rev-vdW-DF2//r2SCAN+rVV10 predicts that the etch step (*CH2)(*O)2SiF + CH3F(g) → (*O)2SiF2 + *CH2(CH3) (CH3F breaking the Si-C back bond; CH2 in place of one of the site's O neighbours) on α-cristobalite SiO2(101) with 4.9 single silanols per nm² (1.63 nm² cell) (remark: r2SCAN+rVV10 missed its lab check on barriers; the product probably lies well above its usual form) has a reverse activation energy of 3.56 eV.
HSE06-D3(BJ)//r2SCAN+rVV10 with a CCSD(T) cluster correction gives the etch step (*Si)GeBr3 + H(g) → *Si• + GeHBr3(g) (H• breaking the last Ge-Si back bond, from the Ge side) on Si(111) with one H on each top Si atom (1.15 nm^2 surface supercell) (remark: this method missed its lab check on barriers; its electronic state is in doubt; semilocal DFT tends to lower or remove radicals' barriers; the saddle covers only a later part of the step; the saddle covers only part of the step) a reverse activation energy from the adsorbed products of 0.99 eV.
r²SCAN gives a near-interface Si dangling bond with one Ge and two Si back-bonds under HfO2/SiO2 on Si-strained Si0.75Ge0.25(001) (0.4 Å into the Si0.75Ge0.25 from interface 1, the upper (001) face of Si0.75Ge0.25 against SiO2, total charge +1, reaction: Si-H → bare Si + H in a nearby bond) (remark: one path at one site in one model; the products have a lower arrangement; the same calculation in HSE06 missed its lab check) a reverse activation energy of 0.48 eV.
RPBE predicts that a threefold-coordinated Si atom with one dangling bond and three Si neighbours, near the interface between HfO2 and Si(001) (0.7 Å into the Si from interface 2, the lower (001) face of Si against HfO2, total charge 0, reaction: Si-H → bare Si + H in a nearby bond) (remark: one path at one site in one model; the products have a lower arrangement; the same calculation in HSE06 missed its lab check) has a reverse activation energy of 0.43 eV and a reaction energy of 1.25 eV.
rev-vdW-DF2//r2SCAN+rVV10 gives the etch step (*Ge)SiCl3 + *Ge-Cl → *Ge-*Ge + SiCl4(g), where the two that stay were already bonded before the step (SiCl4 leaving, with a neighbour's Cl; once the site has reacted with 2 HCl) on Cl-terminated Si0.5Ge0.5(100)-(2×1) with one Cl per dimer atom (at the Si atom initially coordinated to three Cl at 2.03, 2.03 and 2.04 Å and one Ge at 2.43 Å, breaking the 2.43 Å bond, 1.22 nm² supercell) (remark: r2SCAN+rVV10 missed its lab check on barriers; includes the strain of a crowded layer; may include the relief of strain in an etched pit; one random arrangement of the alloy) a reverse activation energy relative to the adsorbed products of 0.84 eV.
rev-vdW-DF2//r2SCAN+rVV10 predicts that the reaction CH3* + H* → CH2* + H2(g) (elimination from an adsorbed fragment; the group's H leaves with the other site's H) at two bonded surface atoms (Ga-CH3 and N-H) on otherwise clean GaN(10-10) (1.32 nm² cell) (remark: not checked against measurements; other bonds change too) has a reverse activation energy from the adsorbed products of 1.90 eV.
r²SCAN predicts that defect-free O site near the all-amorphous interface of SiO2 on InGaZnO4 (2.2 Å into the amorphous InGaZnO4 from interface 1, total charge +1, reaction: O-H → H on another O, sought towards the channel's middle) (remark: one path at one site in one model; the products have a lower arrangement; not checked against measurements) has a reverse activation energy of 0.34 eV and a reaction energy of 0.07 eV.
r²SCAN predicts that a regular Al-O bond near the interface of Al2O3 on cation-terminated In0.5Ga0.5As(001) (1.3 Å into the amorphous Al2O3 from interface 1, the upper cation-terminated (001) face of In0.5Ga0.5As against Al2O3, total charge 0, reaction: among the atoms of Al-O + H2, a step that breaks Ga-O, O-Al, O-Al and H-H and forms Ga-H, In-O and O-H) (remark: one path at one site in one model; a more direct path may be much lower; not checked against measurements) has a reverse activation energy of 0.93 eV.
RPBE//r2SCAN+rVV10 gives the etch step *HfF + HF(g) → *HfF-F + H (on 1 O) (HF splitting its H-F bond; once the site has reacted with 1 HF) on bare monoclinic HfO2(-111) (1.31 nm² cell) (remark: not checked against measurements; a higher saddle may lie on the way; the saddle covers only a later part of the step; the saddle covers only part of the step) a reverse activation energy of 0.00 eV.
RPBE gives O vacancy near the amorphous HfO2/amorphous In2O3 interface (2.0 Å into the amorphous HfO2 from interface 1, total charge 0, reaction: the O vacancy + H2 → 2 H on its cations) (remark: one path at one site in one model; the H2 is bound to the site; a lower spin state wasn't relaxed; not checked against measurements) a reverse activation energy of 0.97 eV.
r2SCAN+rVV10 predicts that Si_2O≡Si dangling bond near the Si(001)/SiO2 interface (1.2 Å into the Si from interface 1, total charge 0, reaction: Si-H + HF → Si-F + H2) (remark: one path at one site in one model; not checked against measurements) has a reverse activation energy of 2.33 eV.
HSE06 predicts that an N vacancy near the interface of Si3N4 on polar Al0.25Ga0.75N surfaces (3.9 Å into the Al0.25Ga0.75N from interface 1, the metal face, (0001), of Al0.25Ga0.75N against Si3N4, total charge +2, reaction: H in the N vacancy → the vacancy + H on a nearby anion) (remark: one path at one site in one model; the products have a lower arrangement; not checked against measurements) has a reverse activation energy of 0.87 eV and a reaction energy of 1.39 eV.
RPBE//r2SCAN+rVV10 predicts that the reaction SnH4(g) + H* → SnH3* + H2(g) (exchange with a surface group; the two bonds swap partners) at a surface Ge atom on H-passivated Ge(110) (periodic surface cell, 1.36 nm²) (remark: not checked against measurements; other bonds change too; the product isn't quite the equation's) has a reverse activation energy from the adsorbed products of 1.38 eV.
HISS predicts that O vacancy near the amorphous HfO2/amorphous InGaZn4O7 interface (6.6 Å into the amorphous InGaZn4O7 from interface 2, total charge +1, reaction: H in the O vacancy → the vacancy + H on a nearby anion) (remark: one path at one site in one model; an end point may not be fully relaxed; the products have a lower arrangement; not checked against measurements) has a reverse activation energy of 1.02 eV.
LC-ωPBE predicts that a Si dangling bond (backed by three Si, a centre of the Pb family) near the interface of SiO2 on Si0.75Ge0.25(110) coherently strained to Si (0.9 Å into the Si0.75Ge0.25 from interface 1, total charge 0, reaction: Si• + H2 → Si-H + H) (remark: one path at one site in one model; the released atom ends up bonded, not free; the products have a lower arrangement; the same calculation in HSE06 missed its lab check) has a reverse activation energy of 1.09 eV.
HSE06 predicts that O vacancy near the amorphous Al2O3/amorphous In3GaZn2O8 interface (0.6 Å into the amorphous In3GaZn2O8 from interface 2, total charge +2, reaction: H in the O vacancy + H on a nearby anion → the vacancy + H2) (remark: one path at one site in one model; the end is hardly a minimum; not checked against measurements) has a reverse activation energy of 0.00 eV.